{"compound": "the gas-phase reaction Ta(SiH3)F4 → TaF4 + SiH3", "method": "a collision-limit estimate on ωB97M-V//PBE0-D3(BJ)", "remark": "not checked against measurements", "log10 of an upper bound on the high-pressure rate constant in s⁻¹ (200 °C)": -6.8, "log10 of an upper bound on the high-pressure rate constant in s⁻¹ (300 °C)": -2.5, "log10 of an upper bound on the high-pressure rate constant in s⁻¹ (400 °C)": 0.5}
{"compound": "the gas-phase reaction Rh(allyl)(CO)3 → Rh(CO)3 + allyl", "method": "a collision-limit estimate on CCSD(T)//PBE0-D3(BJ)", "remark": "not checked against measurements; the program warned about an electronic state", "log10 of an upper bound on the high-pressure rate constant in s⁻¹ (400 °C)": 1.0}